With PBEsol, we obtain for a neutral V_N center (next to 2 Ta and 2 Zr) in Ta₂ZrN₄ (Cmcm) (42-atom supercell) an average DOS within approximately ±0.4 eV of the Fermi level of 0.350 states/eV per atom.
With SG4, we obtain for PbGe₃Te₁₂ (I4/mmm) an average DOS within approximately ±0.4 eV of the Fermi level of 0.415 states/eV per atom.
Calculations on Zr₃Sc₅N₈ (R3̄m) with v2-sregTM yield an average DOS within approximately ±0.4 eV of the Fermi level of 0.204 states/eV per atom.
Calculations on In substituting for Al in Cr3Al (Pm-3n) (12.5% In) with r²SCAN-L yield an average DOS within approximately ±0.4 eV of the Fermi level of 0.714 states/eV per atom.